the second intermediate in the aqueous cleavage of the Si-Sn bond of Si(OH)3-SnH3 (a cluster model of SiGeSn) by HF2⁻, 3 further explicit waters, etchant at 1 mol/L, associative path; at this point: with the bond broken and a new group on the center by B3LYP-D4/C-PCM -> Si–Sn distance to the leaving group 4.763 Å, internuclear separation R(Si–F) of the new bond 1.611 Å, entering group–reaction centre–leaving group bond angle 120 °
the aqueous conversion of [LaF(H2O)8]²⁺ (capped square antiprismatic, singlet) to [LaF(H2O)7]²⁺ (dodecahedral, singlet), balanced by liquid water by PBE0-D3(BJ)/SMD//B3LYP-D4 with no outer waters (remark: not checked against measurements) -> change in standard Gibbs free energy at 25 °C -7.9 kJ mol⁻¹
gas-phase dissociative electron attachment e⁻ + dmamp → CH2NMe2⁻ + Me2CO, parent molecule: 1-dimethylamino-2-methyl-2-propoxyl radical by PBE0-D3(BJ)//ωB97X-D3(BJ) (remark: not checked against measurements) -> thermodynamic threshold energy at 0 K 0.29 eV
amorphous In-Ga-Zn oxide (In:Ga:Zn = 1:2:1), Ga atom (bonded to 5 O; 3.25 Å from the defect) at an O vacancy holding one H (charge -1; as H on metal; the missing O was bonded to 1 In, 1 Ga and 1 Zn; nearest metals Ga at 1.7 Å, In at 2.1 Å, Zn at 2.5 Å, Ga at 2.9 Å and Ga at 3.1 Å) by r2SCAN meta-GGA (remark: not checked against measurements; a learned potential made the glass; it may ionize in a larger cell; metals trap two of the electrons, and in HSE06 such forms are almost never as stable as charge +1; without the cell's charged background, about 0.2 eV higher per unit of positive charge; with the core hole its sign may differ) -> Ga 1s binding energy shift in the initial-state approximation, relative to the Ga mean in the pristine film 0.09 eV, initial-state contribution to the Ga 1s binding energy shift, referenced to the same atom with no defect present 0.14 eV
gaseous NbCl5(AsH3), name: (arsine)pentachloroniobium by ωB97M-V//ωB97X-D3(BJ) (remark: not checked against measurements; DFT may falsely share the charge between the ion's pieces) -> IP_ad (cation is a complex of weakly interacting fragments) 9.17 eV
amorphous InGaZnO4 (cooled at 3 K/ps), O atom (neighbours Zn at 2.00 Å (which has 4 O), Zn at 2.01 Å (5 O), Zn at 2.07 Å (4 O), In at 2.18 Å (5 O); 2.35 Å from the defect) at interstitial H (charge 0; as H on metal; nearest metals Zn at 1.7 Å, Zn at 1.7 Å, Ga at 2.8 Å, In at 3.1 Å and In at 3.2 Å) by HSE06 on r2SCAN geometries (remark: a learned potential made the glass; the structure isn't a minimum in HSE06; this form is never the stable one in HSE06) -> ¹⁷O isotropic hyperfine coupling constant -44.0 MHz, principal ¹⁷O HFCC (smallest in magnitude) -13.0 MHz, intermediate-magnitude principal value of the ¹⁷O hyperfine tensor -14.0 MHz, largest-magnitude principal value of the ¹⁷O hyperfine tensor -106 MHz
a-Al$_{2}$O$_{3}$ (7.2 OH/nm²), MoO2Cl2 adsorbed on a full inhibitor layer of hexafluoroacetylacetone (enol) (bound by Hhfac + OH* → C5HO2F6* + H2O; 2.7 per nm²), less one molecule per cell,, 1.11 nm² of surface per supercell by transition-state theory on ωB97M-V//r2SCAN+rVV10 (remark: not checked against measurements; one patch of a glass that a learned potential made; the slab has a lower form; with estimated vibrations) -> log10 k$_{des}$ (k$_{des}$ in s⁻¹) for desorption of the intact molecule at 250 °C 12.6
single Sn atom on freestanding 1H-MoSe$_{2}$ monolayer with one Se vacancy in the top Se layer, at the site where it settles coming from above, 80 atoms per repeat unit of the sheet by r2SCAN+rVV10 -> ε$_{HOMO}$ relative to E$_{vac}$ on the atom's side -5.34 eV, LUMO energy referenced to vacuum at the atom-bearing face -4.70 eV